Computed values

With r²SCAN on r²SCAN+rVV10 geometries, we obtain for the reaction Si-O + H2 → Si-H + H-O of one molecule with one Si-O bond in amorphous SiOₓ with x = 1.5 (modelled as Si44O66) (at one 1.6 Å bond picked as typical, with the attacked Si bonded to 4 O, and the leaving O to 2 Si at an angle of 156° to the bond) (remark: not checked against measurements; the glass is a bond-switching model) a relative energy ΔE of the reactant complex (free gas + empty glass = 0) of 0.30 eV.
With r²SCAN on r²SCAN+rVV10 geometries, we obtain for the reaction Si-C + HBr → Si-Br + H-C of one molecule with one Si-C bond in hydrogenated amorphous silicon carbide (SiC:H) with 42% H (modelled as Si40C44H60) (at one 1.92 Å bond picked as typical, with the attacked Si bonded to 4 C, and the leaving C to 2 H and 2 Si at angles of 103°, 109° and 120° to the bond) (remark: not checked against measurements; the glass is a bond-switching model) a relative energy ΔE of the reactant complex (free gas + empty glass = 0) of 3.49 eV.
Calculations on the reaction Ge-Se + NH3 → Ge-NH2 + H-Se of one molecule with one Ge-Se bond in amorphous GeSe2 (at one 2.38 Å bond picked as typical, with the attacked Ge bonded to 4 Se, and the leaving Se to 2 Ge at an angle of 80° to the bond) with PBE0-D3(BJ) on r²SCAN+rVV10 geometries (remark: not checked against measurements; a learned potential made the glass) yield a relative energy ΔE of the reactant complex (free gas + empty glass = 0) of -0.52 eV.
Calculations on the reaction Si-Si + H2 → Si-H + H-Si of one molecule with one Si-Si bond in a-SiOₓ (x = 1.75, Si40O70 model) (a 2.37-Å bond chosen so that both the transition state and the product are low in energy, with 3 O and 1 Si on the attacked Si and 3 O and 1 Si on the leaving Si at 107°, 110° and 112° to the bond) with rev-vdW-DF2 on r²SCAN+rVV10 geometries (remark: not checked against measurements; the glass is a bond-switching model) yield a relative energy ΔE of the reactant complex (free gas + empty glass = 0) of -0.11 eV.
With PBE0-D3(BJ) on r²SCAN+rVV10 geometries, we obtain for the reaction Hf-O + HBr → Hf-Br + H-O of one molecule with one Hf-O bond in amorphous HfSiO4 (at one 1.99 Å bond picked for a low transition state, with the attacked Hf bonded to 5 O, and the leaving O to 1 Si and 1 Hf at an angle of 109° to the bond) (remark: not checked against measurements; a learned potential made the glass; the search is unsure in glasses with a metal) a relative energy ΔE of the reactant complex (free gas + empty glass = 0) of -0.54 eV.
With rev-vdW-DF2 on r²SCAN+rVV10 geometries, we obtain for the reaction Si-O + HCl → Si-Cl + H-O of one molecule with one Si-O bond in low-density amorphous SiO2 (scission of one 1.64 Å bond chosen for its low-energy product, with 4 O around the attacked silicon and 2 Si subtending 134° at the leaving oxygen) (remark: not checked against measurements; the glass is a bond-switching model) a relative energy ΔE of the reactant complex (free gas + empty glass = 0) of -0.27 eV.
With rev-vdW-DF2 on r²SCAN+rVV10 geometries, we obtain for the reaction Si-O + NH3 → Si-NH2 + H-O of one molecule with one Si-O bond in amorphous phase of Zn2SiO4 (attack on Si with 4 O ligands, at one bond of length 1.6 Å selected for a low TS, leaving O attached to 1 Si and 1 Zn at 109° relative to the bond) (remark: not checked against measurements; a learned potential made the glass; other bonds change too; the search is unsure in glasses with a metal; includes a lasting rearrangement of the glass) a relative energy ΔE of the reactant complex (free gas + empty glass = 0) of -0.60 eV.
Calculations on the reaction Si-CH3 + CH3OH → Si-OCH3 + CH4 of one molecule with one Si-CH3 bond in organosilicate glass (SiCOH) with CH3/Si = 1/3 (Si30C10O55H30 model) (single site chosen for a low-energy transition state: bond length 1.84 Å, Si under attack with 3 O and 1 C neighbors, departing C with 3 H and 1 Si neighbors and angles to the bond of 110°, 111° and 112°) with rev-vdW-DF2 on r²SCAN+rVV10 geometries (remark: not checked against measurements; the glass is a bond-switching model) yield a relative energy ΔE of the reactant complex (free gas + empty glass = 0) of -0.49 eV.